| compound | space group | case | theory | remark | result |
|---|---|---|---|---|---|
| Hf$_{2}$NbAl | P4/mmm | neutral Al-on-Hf antisite, pure-element reservoirs, 32-atom supercell | HSE06 hybrid DFT | doubtful: it includes the strain energy of another functional's geometry | defect formation energy -0.99 eV |
| BaTiRhP2 | I-4m2, no. 119 | - | PET-MAD-S 1.6 (machine-learned potential) | - | bulk elastic modulus 74 GPa |
| Ba$_{3}$SrPt$_{3}$ | R$\bar{3}$ | neutral Sr self-interstitial, simulation box of 28 atoms | DFT (PBEsol) | - | average DOS within approximately ±0.4 eV of the Fermi level 0.488 states/eV per atom |
| Ni$_{8}$Cu$_{2}$Au | C2/m | - | optPBE-vdW | - | average DOS within approximately ±0.4 eV of the Fermi level 1.388 states/eV per atom; spin polarisation near the Fermi level -49.03 %; largest atomic spin magnetic moment 0.565 μB |
| MnFeGa | I4mm | (110) surface, 3.7 Å film | PBEsol+DMFT | - | long-time d-shell moment in the paramagnet (maximum over sites) 3.386 μB; largest instantaneous d-electron local moment 3.570 μB |
| Hf$_{4}$SiP | P4/mcc | vanadium on the Hf site, substituted fraction x = 1/16 | PET-OMat-S (machine-learned potential) | - | ΔE$_{sub}$ 0.95 eV |
| La5SnTe4 | I4/m | Lu substituting for La (next to 1 Sn and 5 Te), 1 in 15 | HSE06 hybrid DFT | - | average DOS within approximately ±0.4 eV of the Fermi level 0.432 states/eV per atom |
| BaIrAs$_{2}$ | - | (001)-oriented slab, thickness t ≈ 11 Å (ordered-cell indices), Ni substitution at the outermost Ir sites | DFT (PBEsol) | - | average DOS within approximately ±0.2 eV of the Fermi level 0.643 states/eV per atom |
| HgAsP(11$\bar{2}$0) surface | P3m1 | thickness t = 7.0 Å | mBEEF | doubtful: it includes the strain energy of another functional's geometry | E$_{surf}$ 0.29 J m⁻² |
| 1T-tantalum ditelluride | P$\bar{3}$m1 | free-standing 2D crystal, 2-layer stack | r²SCAN+D3(BJ) | - | average distance from each atom to its closest neighbor 2.788 angstrom; vertical distance between the top and bottom atoms 10.51 angstrom; mean interlayer distance 6.898 angstrom |
| VZn$_{7}$ | Fm$\bar{3}$m | neutral Zn vacancy defect (next to 2 V and 10 Zn), 32-site supercell, μ_V at the V-rich limit | PET-OMat-S (machine-learned potential) | - | defect formation energy -0.31 eV |
| Pt$_{2}$AuCu | P6$_{3}$/mmc | - | DFT (PBEsol) | - | computed energy band gap 0.00 eV |